crystal, symmetry, functional, formation enthalpy [eV per atom]
Si(SO₄)₂, P3̄, r2SCAN+D4, -1.71